compound	space group	system	theory	remark	result
a-InGaO (In:Ga = 1:2)	-	O atom (bonded to 1 In and 2 Ga; 3.44 Å from the defect) at an O vacancy holding one H (charge -1; as H on metal; the missing O was bonded to 2 In and 1 Ga; nearest metals In at 1.6 Å, Ga at 1.8 Å, In at 2.5 Å, Ga at 3.1 Å and Ga at 3.3 Å)	HSE06 on r2SCAN geometries	such values missed their lab check; a learned potential made the glass; metals trap two of the electrons, and in HSE06 such forms are almost never as stable as charge +1	quadrupole coupling C_Q of ¹⁷O 5.71 MHz
ZrSiO4	I41/amd	B on O's site	r2SCAN meta-GGA	the spin is unsure	unpaired electrons (charge -2) 1; unpaired electrons (charge -3) 0.0; local moment on the B atom (charge +2, in its PAW sphere) 0.26 μB; local moment on the B atom (charge 0, in its PAW sphere) 0.32 μB; local moment on the B atom (charge -1, in its PAW sphere) 0.58 μB; local moment on the B atom (charge -2, in its PAW sphere) 0.26 μB
amorphous InGaZnO_x (In/Ga/Zn molar ratio 10/1/1)	-	Ga atom (bonded to 5 O; to 4 O without the defect; 3.36 Å from the defect) at interstitial H (charge -1; as a hydroxyl; nearest metals Zn at 2.5 Å, In at 2.6 Å, In at 2.8 Å, In at 2.9 Å and In at 3.3 Å)	r2SCAN meta-GGA	not checked against measurements; a learned potential made the glass; it may ionize in a larger cell; metals trap two of the electrons, and in HSE06 such forms are almost never as stable as charge +1; without the cell's charged background, about 0.2 eV higher per unit of positive charge; with the core hole its sign may differ	initial-state Ga 1s binding-energy shift (relative to its element's mean in the defect-free film) -0.02 eV; initial-state Ga 1s binding-energy shift (relative to the same atom without the defect) 0.26 eV
α-cristobalite SiO2(101) surface with 4.9 single silanol groups per nm²	-	band of the antisymmetric deformation of CH3 bonded to C (4 modes per cell) at the reacting site after the step O-H* + Ru(EtCp)(dmpd) → O-Ru(dmpd)* + EtCpH (dmpd = 2,4-dimethylpentadienyl), 1.6 nm² supercell	r2SCAN+rVV10	the product may have lower forms	share of the named motion in the band 78 %
h-BN	-	complex formed by a N-on-B antisite defect and H at an interstitial site, at the measured lattice, charge -2, spin 1/2, about C1 symmetry, nucleus: N with 1 N at 1.35 Å and 2 B at 1.44 to 1.51 Å, 1.35 Å from the atom with the most spin	r2SCAN on HSE06 geometries	in a test radical the isotropic part was over 25% off the all-electron value	isotropic ¹⁴N hyperfine coupling a 51.5 MHz; axial ¹⁴N hyperfine coupling b (A∥ = a + 2b) 21.0 MHz
bare Ge(100), with buckled dimers (p(2×2))	-	reaction Ti(OiPr)4 → Ti(OiPr)3* + OiPr* (dissociative adsorption), 1.28 nm² cell	rev-vdW-DF2//r2SCAN+rVV10	r2SCAN+rVV10 missed its lab check on barriers; a lower path may exist; crowded by its periodic images	activation barrier (from the adsorbed state) 0.28 eV; transition-state energy (relative to the separated reactants) -1.21 eV; reverse barrier 0.14 eV; overall barrier (largest rise from any state to a later one) 0.28 eV
Ga DB backed by three N atoms near the GaN(1-100)/SiO2 interface	-	0.7 Å into the GaN from interface 2, total charge 0, reaction: Ga• + H2O → Ga-OH + H	RPBE	one path at one site in one model; a doubtful saddle; no saddle lies above both ends; not checked against measurements	reverse barrier 0.00 eV
one Ti adatom on the Cu(100) surface biaxially compressed by 1.5%	-	-	r2SCAN+rVV10	-	distance to the nearest Cu atom (at the easiest hop's saddle) 2.39 Å; height above the clean surface's outermost atom (at the easiest hop's saddle) 1.89 Å; Bader charge (at the easiest hop's saddle) 0.91 e; magnitude of its Hirshfeld spin moment (at the easiest hop's saddle) 1.97 μB
Si-H oxidation in Si(SiH3)(SnH3)(OH)-H (SiGeSn model cluster) by CH3COOOH(aq)	-	microsolvated by 3 additional H2O, c(etchant) = 1 mol/L, oxidation in multiple steps	ωB97M-V/SMD//B3LYP-D4	this method missed its lab check	electronic energy of the first intermediate relative to the separated reactants (adduct) 1.0 kJ/mol; electronic energy of the second transition state relative to the separated reactants (2 H transfers) 15.0 kJ/mol; electronic energy of the second intermediate relative to the separated reactants (adduct) -21.5 kJ/mol; electronic energy of the third transition state relative to the separated reactants (H-O forms, Si-H breaks, O-O breaks and 3 H transfers) 48.2 kJ/mol
amorphous In-Ga-Zn oxide (In:Ga:Zn = 2:3:1)	-	In atom (bonded to 5 O; 3.47 Å from the defect) at an O vacancy (charge 0; the missing O was bonded to 1 In, 1 Ga and 1 Zn; nearest metals In at 1.8 Å, Ga at 2.0 Å, Zn at 2.2 Å, In at 3.3 Å and In at 3.5 Å)	LAK on r2SCAN geometries	such values missed their lab check, which had only other elements; a learned potential made the glass; includes a lasting rearrangement of the glass	quadrupole coupling C_Q of ¹¹⁵In 189 MHz
Y on Cu's site in amorphous Cu50Zr50	-	mean over sites	r2SCAN meta-GGA	not checked against measurements; a learned potential made the glass; some hops differ from the host atom's; only 1 site gave a value; sites were chosen for an easy hop of the host's atom	binding energy to a neighbouring Cu vacancy (positive if they attract) -0.15 eV
gaseous P(NEtMe)2(OH)	-	name: bis(ethylmethylamino)(hydroxy)phosphine	binary-encounter-Bethe (BEB) theory on Hartree-Fock orbitals with an ωB97M-V threshold	not checked against measurements	total electron-impact ionization cross section at 8 eV 0.0277 Å²; total electron-impact ionization cross section at 10 eV 0.524 Å²; total electron-impact ionization cross section at 12 eV 1.33 Å²; total electron-impact ionization cross section at 15 eV 3.10 Å²; total electron-impact ionization cross section at 20 eV 8.13 Å²; total electron-impact ionization cross section at 30 eV 16.2 Å²
second intermediate in the aqueous cleavage of the Si-Si bond of Si(SiH3)(SnH3)(OH)-SiH3 (a cluster model of SiGeSn) by HF2⁻	-	3 further explicit waters, etchant at 1 mol/L, associative path; at this point: with the bond broken and a new group on the center	ωB97M-V/SMD//B3LYP-D4	-	intrinsic atomic orbital charge on the central Si 1.05 e; intrinsic atomic orbital charge on the leaving Si -0.27 e; Si-F Wiberg bond order (new bond) 0.59
Nb diffusion along the Σ5 (310)[001] symmetric tilt grain boundary in fcc Rh	-	-	r2SCAN meta-GGA	this method missed its lab check	energy of the substitutional Nb above the most stable state of Nb there 0.00 eV; energy of the pair of substitutional Nb and a vacancy on Rh sites above the most stable state of Nb there 1.32 eV; energy of the Nb interstitial or interstitialcy above the most stable state of Nb there 0.99 eV
Si(110) surface covered with SiO2	-	Si dangling bond (backed by three Si, a centre of the Pb family) near the interface, 0.9 Å into the Si from interface 1, total charge 0, reaction: Si• + HCl → Si-Cl + H	r2SCAN meta-GGA	one path at one site in one model; not checked against measurements	reaction energy from separated reactants to separated products 0.72 eV
bare InAs(110) surface	-	N atom (in C2H6N; bonded to 2 C, and to In of the surface) of the adsorbed product of the step SiMe3(NMe2) → SiMe3* + NMe2*, areal coverage of 0.64 per square nanometer	r2SCAN on r2SCAN+rVV10 geometries	the product may have lower forms	Bader charge of N (ground state) -1.25 e; Bader charge of N (with the core hole, counting its charge) -1.19 e; adsorbate's gain of Bader electrons with the core hole (which overstates the charge transfer) 0.35